First-principles data

Within r2SCAN+rVV10, Y₄GaI₅ in #12 is found to have an interband ε2 (3 eV) of 4.9 and an interband ε2 (5 eV) of 2.8.

Within r2SCAN, Y2Sc2Ge2O in I4/mmm is found to have an interband ε2 (3 eV) of 9.3 and an interband ε2 (5 eV) of 7.6.

La₂IrSn in #11 was studied in r2SCAN, where its interband ε2 (3 eV) equals 15 and its interband ε2 (5 eV) equals 9.4.

Within r2SCAN, Cu₃AsSe₄ in #215 is found to have an interband ε2 (0.5 eV) of 13, an interband ε2 (0.75 eV) of 14, an interband ε2 (1 eV) of 8.9, an interband ε2 (1.25 eV) of 6.8, an interband ε2 (1.5 eV) of 6.8 and an interband ε2 (2 eV) of 7.5.

Within r2SCAN, ordered Hf₁.₅Zr₁.₅In in #47 is found to have an interband ε2 (0.5 eV) of 59, an interband ε2 (0.75 eV) of 60, an interband ε2 (1 eV) of 55, an interband ε2 (1.25 eV) of 39, an interband ε2 (1.5 eV) of 30 and an interband ε2 (2 eV) of 21.

Within r2SCAN, Hf2NiZn in P4/mmm is found to have an interband ε2 (3 eV) of 13 and an interband ε2 (5 eV) of 10.

Pd₆ZnAl in #123 was studied in r2SCAN, where its interband ε2 (3 eV) equals 11 and its interband ε2 (5 eV) equals 5.6.

Within r2SCAN, WPt3Zn2 in P4/mmm is found to have an interband ε2 (0.5 eV) of 44, an interband ε2 (0.75 eV) of 35, an interband ε2 (1 eV) of 32, an interband ε2 (1.25 eV) of 30, an interband ε2 (1.5 eV) of 32 and an interband ε2 (2 eV) of 23.

HoCuSi in #194 was studied in r2SCAN, where its interband ε2 (0.5 eV) equals 6.6, its interband ε2 (0.75 eV) equals 11, its interband ε2 (1 eV) equals 67, its interband ε2 (1.25 eV) equals 36, its interband ε2 (1.5 eV) equals 25 and its interband ε2 (2 eV) equals 14.

MnB2 in Immm was studied in r2SCAN, where its interband ε2 (3 eV) equals 19 and its interband ε2 (5 eV) equals 13.

ZrNiZnAl in #216 was studied in r2SCAN, where its interband ε2 (0.5 eV) equals 0.18, its interband ε2 (0.75 eV) equals 1.4, its interband ε2 (1 eV) equals 9.8, its interband ε2 (1.25 eV) equals 24, its interband ε2 (1.5 eV) equals 28 and its interband ε2 (2 eV) equals 15.

CoPd₄Pt₅ in #123 was studied in r2SCAN, where its interband ε2 (3 eV) equals 12 and its interband ε2 (5 eV) equals 4.6.

Within r2SCAN, CaNb₄O₆ in #123 is found to have an interband ε2 (3 eV) of 12 and an interband ε2 (5 eV) of 6.9.

ordered CaGa₀.₂₅Al₀.₇₅ in #25 was studied in r2SCAN, where its interband ε2 (3 eV) equals 7.1 and its interband ε2 (5 eV) equals 5.3.

Within r2SCAN, NbV₅Rh₂ in #115 is found to have an interband ε2 (0.5 eV) of 103, an interband ε2 (0.75 eV) of 90, an interband ε2 (1 eV) of 57, an interband ε2 (1.25 eV) of 57, an interband ε2 (1.5 eV) of 62 and an interband ε2 (2 eV) of 40.

Mg₃Ag₂Ga₂ in #71 was studied in r2SCAN, where its interband ε2 (0.5 eV) equals 75, its interband ε2 (0.75 eV) equals 43, its interband ε2 (1 eV) equals 45, its interband ε2 (1.25 eV) equals 44, its interband ε2 (1.5 eV) equals 33 and its interband ε2 (2 eV) equals 29.

CuAuZn3 in P21/m was studied in r2SCAN, where its interband ε2 (3 eV) equals 13 and its interband ε2 (5 eV) equals 4.0.

Within r2SCAN+rVV10, InBi2 in I4/mmm is found to have an interband ε2 (0.5 eV) of 42, an interband ε2 (0.75 eV) of 30, an interband ε2 (1 eV) of 28, an interband ε2 (1.25 eV) of 41, an interband ε2 (1.5 eV) of 32 and an interband ε2 (2 eV) of 28.

Within r2SCAN, Mg₃Pt₃Al in #65 is found to have an interband ε2 (0.5 eV) of 71, an interband ε2 (0.75 eV) of 44, an interband ε2 (1 eV) of 26, an interband ε2 (1.25 eV) of 22, an interband ε2 (1.5 eV) of 16 and an interband ε2 (2 eV) of 9.3.

Sc₂SnC in #166 was studied in r2SCAN, where its interband ε2 (3 eV) equals 13 and its interband ε2 (5 eV) equals 7.1.

Y₅Rh₄Au in #123 was studied in r2SCAN, where its interband ε2 (0.5 eV) equals 64, its interband ε2 (0.75 eV) equals 47, its interband ε2 (1 eV) equals 32, its interband ε2 (1.25 eV) equals 20, its interband ε2 (1.5 eV) equals 15 and its interband ε2 (2 eV) equals 7.0.

Within r2SCAN, Ba₂TlIn in #38 is found to have an interband ε2 (3 eV) of 10 and an interband ε2 (5 eV) of 3.2.

Y₂Rh₃PtIn₂ in #156 was studied in r2SCAN, where its interband ε2 (0.5 eV) equals 76, its interband ε2 (0.75 eV) equals 53, its interband ε2 (1 eV) equals 34, its interband ε2 (1.25 eV) equals 34, its interband ε2 (1.5 eV) equals 28 and its interband ε2 (2 eV) equals 19.

Within r2SCAN, La2Pd2Sn in Immm is found to have an interband ε2 (0.5 eV) of 40, an interband ε2 (0.75 eV) of 28, an interband ε2 (1 eV) of 28, an interband ε2 (1.25 eV) of 29, an interband ε2 (1.5 eV) of 25 and an interband ε2 (2 eV) of 18.

Mg₈PtGa₂ in #12 was studied in r2SCAN, where its interband ε2 (3 eV) equals 10 and its interband ε2 (5 eV) equals 2.9.

Li2CaAl2Ge2 in R-3m was studied in r2SCAN, where its interband ε2 (3 eV) equals 24 and its interband ε2 (5 eV) equals 6.5.

Sc₂GaS₄ in #227 was studied in r2SCAN, where its interband ε2 (3 eV) equals 1.6 and its interband ε2 (5 eV) equals 6.9.

Within r2SCAN, LaYPt in #129 is found to have an interband ε2 (3 eV) of 9.4 and an interband ε2 (5 eV) of 9.0.

ZrNb₅ in #65 was studied in r2SCAN, where its interband ε2 (0.5 eV) equals 107, its interband ε2 (0.75 eV) equals 52, its interband ε2 (1 eV) equals 32, its interband ε2 (1.25 eV) equals 20, its interband ε2 (1.5 eV) equals 18 and its interband ε2 (2 eV) equals 16.

La₂Zn₆Ga₃ in #189 was studied in r2SCAN, where its interband ε2 (0.5 eV) equals 79, its interband ε2 (0.75 eV) equals 42, its interband ε2 (1 eV) equals 30, its interband ε2 (1.25 eV) equals 21, its interband ε2 (1.5 eV) equals 27 and its interband ε2 (2 eV) equals 25.

SrZnAs₂ in #139 was studied in r2SCAN, where its interband ε2 (3 eV) equals 6.4 and its interband ε2 (5 eV) equals 13.

Ti₂Nb₂Co in #139 was studied in r2SCAN, where its interband ε2 (0.5 eV) equals 105, its interband ε2 (0.75 eV) equals 68, its interband ε2 (1 eV) equals 45, its interband ε2 (1.25 eV) equals 44, its interband ε2 (1.5 eV) equals 35 and its interband ε2 (2 eV) equals 26.